Simulation summary

Q: What does DFT-PBEsol give for monoclinic CoFe₂VTa₂ (space group #12)?
A: The total magnetic moment per atom is 0.11 Bohr magnetons per atom.